DFT results

At the ωB97M-V/SMD//B3LYP-D4 level, In–N bond scission in In(NH$_2$)$_2$(NH$_3$)-NHIn(NH$_2$)$_2$(NH$_3$), a molecular model of InN, via acidic hydrolysis with H$_3$O⁺ in water (3 extra explicit H2O, [etchant] = 1 M, hydrolysis pathway) (remark: this method missed its lab check; the metal has fewer neighbors than in many solids, so may react far more easily than its film; the metal may hold too few waters; ωB97M-V's barriers on metals are below measured ones; forms with a further bridge, which can be much lower, were left out) shows a ΔE‡_elec(gas) contribution to ΔG‡ (25 °C) of 54.9 kJ mol⁻¹, a solvation part of ΔG$_{act}$ (continuum model, T = 25 °C) of 20.4 kJ mol⁻¹, a contribution of the zero-point energy change to the free energy of activation at 25 °C of -2.1 kJ mol⁻¹, a thermal enthalpy term in the activation free energy at 25 °C of -3.3 kJ mol⁻¹ and an entropic contribution (−TΔS‡) to the Gibbs free energy of activation at 25 °C of 7.9 kJ mol⁻¹.

At the r2SCAN on r2SCAN+rVV10 geometries level, a surface O atom (bonded to H and 3 Mg, and to In of the adsorbate; donating 2 H bonds to O; 0.2 Å above the adsorbate-free surface's top heavy atom) beside intact adsorbed InMe3 on hydroxylated MgO(111) substrate with 13.1 × 10¹⁴ bridging OH groups/cm² (θ = 1.09 nm⁻²) shows a Bader charge on O in the ground state of -1.46 e and a Bader charge on O in the core-hole state, including the charge of the hole of -0.94 e.